r²SCAN predicts that Hf5N4 (I4/m) has a calculated band gap of 0.00 eV.
GW (G0W0@HSE06) gives MgLa₂HfO₆ (R3̄) (using the MgLa₂GeO₆ cell parameters) a calculated band gap of 7.01 eV.
sX-LDA predicts that In₂PAs (R3̄m) has a calculated smallest direct gap of 0.513 eV.
HSE06 gives NiAgF4 (C2/m) (on the lattice of PdAgF4) (remark: doubtful: the cells may be in different spin or electronic states, so their differences needn't come from the stated change) a calculated band gap of 1.92 eV.
r2SCAN+D3(BJ) predicts that C4H3P3 (Pc) has a mean electron effective mass of 0.88 electron masses.
evGW0@r2SCAN predicts that Ge4Zn2O4Br3Cl (P1) (at 4 GPa) has a calculated smallest direct gap of 3.403 eV.
GGA-PBEsol predicts that Rh₂Co₈Ni (C2/m) has a formation energy of 0.05 eV per atom.
GGA-PBEsol gives Nb₃CrC₂N₂ (P3m1) (↑↓↑↓ spin stacking of (0001) planes) a density of states within about 0.4 eV of the Fermi level of 0.507 states/eV per atom, a largest spin moment on one atom of 1.575 μB and an energy relative to the ferromagnetic start of 5.94 meV per Cr atom.
rSCAN gives SrTa₂V₂O₁₁ (Cm) a calculated smallest direct gap of 3.128 eV.
r²SCAN gives In₄Al₂P₃As₃ (P3m1) (using the In₄Ga₂P₃As₃ cell parameters) a bulk modulus of 68 GPa.
When CoPd3 (phase not stated) is measured, the saturation moment per atom is 0.85 μB (extrapolated to 0 K and infinite field, magnetic induction). GGA-PBEsol gives CoPd₃ (P4/nmm) a net magnetic moment of 0.61 μB per atom.
GGA-PBEsol predicts that Fe₄Co₃Ni (Pmmm) has a volume of 11.0 Å³ per atom.
vdW-DF gives BaRhO₆Br (P312) (using the BaRhO₆I cell parameters) (remark: doubtful: the gap is so narrow that the bands may be crossed or inverted) a calculated band gap of 0.07 eV.
rSCAN predicts that In₃Ga₂AlP₆ (Pm) (+2.25% [010]/[100] shear strain) has a calculated smallest direct gap of 1.529 eV.
HLE17 predicts that CdBe₄S₃Te₂ (Imm2) has a hole mass (harmonic mean over directions) of 0.528 m_e.
GGA-PBEsol predicts that Cd₃Dy (I4/mmm) (uniaxially strained by +2.4% along [110]) has a density of states within about 0.4 eV of the Fermi level of 1.649 states/eV per atom, an energy relative to the unstrained cell of 1.442 meV/atom and a uniaxial stress, positive in tension of 0.965 GPa.